Simulation summary

MnGeTe4 (space group No. 10) by r2SCAN+rVV10 => shear modulus G 13.0 GPa, elastic modulus 34.6 GPa, Poisson's ratio σ 0.33, ρ_calc 6.44 g/cm3, incompressibility K 29.4 GPa, universal elastic anisotropy index 1.7
ordered RhIn0.75Al0.25 (space group No. 123) by DFT-r2SCAN => shear modulus G 76.8 GPa, elastic modulus 202 GPa, Poisson's ratio σ 0.31, ρ_calc 10.4 g/cm3, incompressibility K 181 GPa, universal elastic anisotropy index 0.52
Ca2Pd3PtGe4 (space group No. 115) by DFT-r2SCAN => shear modulus G 24.4 GPa, elastic modulus 67.8 GPa, Poisson's ratio σ 0.39, ρ_calc 7.83 g/cm3, incompressibility K 99.1 GPa, universal elastic anisotropy index 1.3
Y2O2Se (space group P63/mmc) by DFT-r2SCAN => shear modulus G 64.9 GPa, elastic modulus 165 GPa, Poisson's ratio σ 0.27, ρ_calc 5.53 g/cm3, incompressibility K 119 GPa, universal elastic anisotropy index 0.09